First-principles data

Formula & Case & Theory & Remark & Change in adsorption energy relative to the clean surface (positive = weaker binding) [eV] \\
\hline
(CH₃)₂NNH₂(ad) on a Ru(0001) slab preloaded with 2.5 acac ligands per nm² & 1.59 nm² cell, acac: acetylacetonate & rev-vdW-DF2 & this method missed its lab check on clean surfaces; the clean surface's cell may differ in width & 0.78 \\
Ir(cod)Cp adsorbed on Ir(211) precovered with 7.7 CO per nm² & 1.82 nm² cell, cod: 1,5-cyclooctadiene & rev-vdW-DF2 & this method missed its lab check on clean surfaces; it binds differently on the clean surface & 2.31 \\
SiH$_{3}$N(CH$_{3}$)$_{2}$ on EtCp-covered Co/Si-terminated CoSi(100) (1.9 EtCp per nm²) & surface cell area 1.56 nm² & r2SCAN+rVV10//rev-vdW-DF2 & the same calculation in rev-vdW-DF2 missed its lab check on clean surfaces; an adsorbed state may be short-lived; it may split as it lands; the slab's lower magnetic state isn't used; the clean surface's cell may differ in width & 0.66 \\
SiH2I adsorbed on Si-terminated NbSi2(10-12) precovered with 7.8 CH3O per nm² & 1.53 nm² cell & r2SCAN+rVV10//rev-vdW-DF2 & the same calculation in rev-vdW-DF2 missed its lab check on clean surfaces; the surface itself rearranges; the layer rearranges into a higher form than its reference, and a lower one may exist; an adsorbed state may be short-lived; a bond is so stretched that an adsorbate may be little more than its pieces; the clean surface was searched harder than the layer & 1.82 \\
atomic Cl adsorbed on Si-terminated CoSi2(111) precovered with 2.7 Me-amd per nm² & 1.49 nm² cell, Me-amd: N,N'-dimethylacetamidinate & rev-vdW-DF2 & this method missed its lab check on clean surfaces; the layer rearranges into a lower form than its reference; the layer has a lower arrangement that the search missed; the clean surface's cell may differ in width & -0.52 \\
CH$_{3}$ adsorbate on Al/Ni-terminated NiAl(110) with a preadsorbed iPr-amd density of 1.2 nm⁻² & 1.64 nm² cell, iPr-amd: N,N'-diisopropylacetamidinate & r2SCAN+rVV10//rev-vdW-DF2 & the same calculation in rev-vdW-DF2 missed its lab check on clean surfaces; the clean surface's cell may differ in width & 0.13 \\
CH3OH adsorbed on Mo(110) precovered with 2.3 (EtCp) per nm² & 1.75 nm² cell & rev-vdW-DF2 & this method missed its lab check on clean surfaces; the clean surface's cell may differ in width; it binds differently on the clean surface & 0.36 \\
Si2H6 adsorbed on Si-terminated tetragonal WSi2(112) precovered with 12.9 O per nm² & 1.24 nm² cell & rev-vdW-DF2 & this method missed its lab check on clean surfaces; the surface itself rearranges; may include a further rebuilding of the surface; it binds differently on the clean surface & -0.22 \\
HCOOH on CH$_{2}$CHCH$_{2}$-precovered Rh(111) (3.0 CH$_{2}$CHCH$_{2}$/nm²) & surface cell area 1.01 nm² & r2SCAN+rVV10//rev-vdW-DF2 & the same calculation in rev-vdW-DF2 missed its lab check on clean surfaces; an adsorbed state may be short-lived; the slab's lower magnetic state isn't used & 0.11 \\
SiH$_{3}$SiHSiH$_{3}$ adsorbed on Si-terminated Mo$_{3}$Si(110) precovered with 7.4 Br per nm² & surface cell area 1.35 nm² & rev-vdW-DF2 & this method missed its lab check on clean surfaces; the layer rearranges into a higher form than its reference, and a lower one may exist; an adsorbate has partly split & 2.67 \\